trigonal ordered In<sub>0.25</sub>Al<sub>0.75</sub>P<sub>0.5</sub>As<sub>0.5</sub> (P3m1), selenium at the phosphorus position (Se<sub>P</sub>) (next to 1 Al and 3 In), 1 in 18 by r2SCAN → unit-cell parameter a 4.015 Å, c lattice constant 13.21 Å, average nearest-neighbor distance at the 4-coordinate dopant site 2.625 Å, atomic volume change ΔΩ/Ω<sub>0</sub> 0.386 %
rutile SnO<sub>2</sub>, sodium at the tin position (Na<sub>Sn</sub>), 12.5% Na by r2SCAN → unit-cell parameter a 4.795 Å, c lattice constant 3.249 Å, average nearest-neighbor distance at the 6-coordinate dopant site 2.238 Å, atomic volume change ΔΩ/Ω<sub>0</sub> 3.011 %
hexagonal Fe18 Ge17 Re1 (P-62m) by r2SCAN → unit-cell parameter a 8.607 Å, c lattice constant 8.280 Å
rhombohedral Ge1 Sb2 Te4 (R3m), vanadium at the germanium position, 1 in 4 by r2SCAN+rVV10 → unit-cell parameter a 4.206 Å, c lattice constant 42.67 Å, average nearest-neighbor distance at the 3-coordinate dopant site 2.835 Å, atomic volume change ΔΩ/Ω<sub>0</sub> -1.266 %
monoclinic N3 Sr2 V1 (C2/c), tantalum at the vanadium position (Ta<sub>V</sub>), 1 in 4 by r2SCAN → unit-cell parameter a 5.777 Å, unit-cell parameter b 11.06 Å, c lattice constant 12.37 Å, average nearest-neighbor distance at the 4-coordinate dopant site 1.931 Å, atomic volume change ΔΩ/Ω<sub>0</sub> 2.547 %
monoclinic ordered In<sub>0.4</sub>Al<sub>0.6</sub>P<sub>0.6</sub>As<sub>0.4</sub> (Cm) by r2SCAN → unit-cell parameter a 13.36 Å, unit-cell parameter b 4.044 Å, c lattice constant 9.928 Å, conventional-cell β 119.3 °
rhombohedral Cu9 Y1 Zr2 (R-3m) by r2SCAN → unit-cell parameter a 5.018 Å, c lattice constant 24.25 Å
tetragonal Mg1 Rh3 V2 (P4/mmm) by r2SCAN → unit-cell parameter a 2.842 Å, c lattice constant 10.38 Å, ρ<sub>calc</sub> 8.611 g/cm³, mean nearest-neighbor separation 2.596 Å, shortest interatomic distance d<sub>min</sub> 2.539 Å
orthorhombic Cd2 Hg1 Se3 (Imm2), arsenic at the mercury position (As<sub>Hg</sub>), 1 in 5 by r2SCAN → unit-cell parameter a 4.384 Å, unit-cell parameter b 13.11 Å, c lattice constant 6.112 Å, average nearest-neighbor distance at the 4-coordinate dopant site 2.697 Å, atomic volume change ΔΩ/Ω<sub>0</sub> 0.677 %
Sr4PdZn3 (Pmm2), Ga substituting for Zn (site 3 of 3), 1 in 12 by r2SCAN → unit-cell parameter a 4.545 Å, unit-cell parameter b 4.541 Å, c lattice constant 11.75 Å, average nearest-neighbor distance at the 2-coordinate dopant site 2.653 Å, atomic volume change ΔΩ/Ω<sub>0</sub> -0.027 %
rhombohedral Mg4 Pt1 Sn1 (R-3m), indium at the magnesium position (In<sub>Mg</sub>) (10-fold site), 3.57% In by r2SCAN → unit-cell parameter a 4.608 Å, c lattice constant 22.50 Å, average nearest-neighbor distance at the 10-coordinate dopant site 3.031 Å, atomic volume change ΔΩ/Ω<sub>0</sub> 0.082 %
monoclinic Ag1 Co9 Cu2 (C2/m), manganese at the copper position (Mn<sub>Cu</sub>), 1 in 8 by r2SCAN → unit-cell parameter a 5.197 Å, unit-cell parameter b 5.197 Å, c lattice constant 10.66 Å, average nearest-neighbor distance at the 12-coordinate dopant site 2.545 Å, atomic volume change ΔΩ/Ω<sub>0</sub> 0.338 %
tetragonal Ba3 Sr4 (I4/mmm) by r2SCAN → unit-cell parameter a 4.993 Å, c lattice constant 33.59 Å
ScRhPtZn (F-43m) by r2SCAN → unit-cell parameter a 6.250 Å, ρ<sub>calc</sub> 11.11 g/cm³, mean nearest-neighbor separation 2.706 Å, shortest interatomic distance d<sub>min</sub> 2.706 Å
monoclinic Pb6 S5 Te1 (P2/m), antimony at the tellurium position (Sb<sub>Te</sub>), 1 in 4 by r2SCAN → unit-cell parameter a 7.408 Å, unit-cell parameter b 4.290 Å, c lattice constant 10.48 Å, average nearest-neighbor distance at the 6-coordinate dopant site 3.072 Å, atomic volume change ΔΩ/Ω<sub>0</sub> -0.759 %
tetragonal Ge2 Ni2 Pt1 Rh1 (P4mm), aluminum at the germanium position (Al<sub>Ge</sub>) (next to 4 Ni, 4 Pt and 1 Rh), 25% Al by r2SCAN → unit-cell parameter a 3.567 Å, c lattice constant 6.215 Å, average nearest-neighbor distance at the 9-coordinate dopant site 2.487 Å, atomic volume change ΔΩ/Ω<sub>0</sub> -0.543 %
monoclinic Al1 O4 W1 (C2/m), palladium at the aluminum position (Pd<sub>Al</sub>), 1 in 8 by r2SCAN → unit-cell parameter a 9.146 Å, unit-cell parameter b 5.766 Å, c lattice constant 4.578 Å, average nearest-neighbor distance at the 6-coordinate dopant site 2.057 Å, atomic volume change ΔΩ/Ω<sub>0</sub> 1.577 %
orthorhombic F7 In1 Sc2 (Cmmm) by HSE06 → unit-cell parameter a 6.554 Å, unit-cell parameter b 10.88 Å, c lattice constant 4.072 Å
rhombohedral perovskite LaGaO<sub>3</sub>, bromine at the oxygen position (Br<sub>O</sub>), 1 in 18 by PBEsol → unit-cell parameter a 5.634 Å, c lattice constant 13.89 Å, average nearest-neighbor distance at the 2-coordinate dopant site 2.530 Å, atomic volume change ΔΩ/Ω<sub>0</sub> 8.593 %
lithium niobate-type MgTiO<sub>3</sub>, tellurium at the magnesium position (Te<sub>Mg</sub>), 1 in 8 by r2SCAN → unit-cell parameter a 5.144 Å, c lattice constant 13.74 Å, average nearest-neighbor distance at the 6-coordinate dopant site 2.145 Å, atomic volume change ΔΩ/Ω<sub>0</sub> 3.007 %
LiAlO2 (I41/amd), Cd substituting for Al, 1 in 10 by HSE06 → unit-cell parameter a 3.928 Å, c lattice constant 8.428 Å, average nearest-neighbor distance at the 6-coordinate dopant site 2.143 Å, atomic volume change ΔΩ/Ω<sub>0</sub> 4.856 %
orthorhombic In3 Mg1 Rh1 Sc1 (Pmma), tantalum at the scandium position (Ta<sub>Sc</sub>), 1 in 4 by r2SCAN → unit-cell parameter a 9.044 Å, unit-cell parameter b 3.381 Å, c lattice constant 7.787 Å, average nearest-neighbor distance at the 11-coordinate dopant site 3.120 Å, atomic volume change ΔΩ/Ω<sub>0</sub> -3.539 %
Mn2ZnGa (P4/mmm), Al substituting for Ga, 1 in 8 by r2SCAN → unit-cell parameter a 3.855 Å, c lattice constant 3.680 Å, average nearest-neighbor distance at the 12-coordinate dopant site 2.681 Å, atomic volume change ΔΩ/Ω<sub>0</sub> -0.031 %
monoclinic C8 Si5 Ti3 (Cm) by r2SCAN → unit-cell parameter a 21.20 Å, unit-cell parameter b 3.166 Å, c lattice constant 5.592 Å
rhombohedral Ir1 Sr2 Zn1 (R3m) by r2SCAN → unit-cell parameter a 4.342 Å, c lattice constant 23.97 Å, ρ<sub>calc</sub> 5.511 g/cm³, mean nearest-neighbor separation 2.850 Å, shortest interatomic distance d<sub>min</sub> 2.507 Å
wurtzite GaAs (P6<sub>3</sub>mc), hafnium at the gallium position (Hf<sub>Ga</sub>), 6.25% Hf by r2SCAN → unit-cell parameter a 4.023 Å, c lattice constant 6.616 Å, average nearest-neighbor distance at the 4-coordinate dopant site 2.582 Å, atomic volume change ΔΩ/Ω<sub>0</sub> 2.011 %
orthorhombic Co4 Ga3 Mn1 (Pmmm) by r2SCAN (remark: doubtful) → unit-cell parameter a 2.946 Å, unit-cell parameter b 3.998 Å, c lattice constant 7.980 Å
orthorhombic Au1 La2 Pd3 Sb4 (C222), silicon at the antimony position (Si<sub>Sb</sub>) (site 2 of 3), 1 in 12 by r2SCAN → unit-cell parameter a 6.639 Å, unit-cell parameter b 6.646 Å, c lattice constant 10.44 Å, average nearest-neighbor distance at the 4-coordinate dopant site 2.441 Å, atomic volume change ΔΩ/Ω<sub>0</sub> -1.775 %
hexagonal W<sub>2</sub>N<sub>3</sub>, chromium at the tungsten position (Cr<sub>W</sub>), 1 in 16 by r2SCAN+rVV10 → unit-cell parameter a 2.880 Å, c lattice constant 15.33 Å, average nearest-neighbor distance at the 6-coordinate dopant site 2.065 Å, atomic volume change ΔΩ/Ω<sub>0</sub> -0.930 %
ScFe4P2 (P42/mnm), Ru substituting for Fe, 1 in 16 by r2SCAN → unit-cell parameter a 7.164 Å, c lattice constant 3.557 Å, average nearest-neighbor distance at the 9-coordinate dopant site 2.547 Å, atomic volume change ΔΩ/Ω<sub>0</sub> -0.237 %
rhombohedral Ac1 K1 Se1 Te1 (R3m) by r2SCAN → unit-cell parameter a 4.704 Å, c lattice constant 23.84 Å
ScHfPd6 (P4/mmm) by r2SCAN → unit-cell parameter a 3.972 Å, c lattice constant 7.967 Å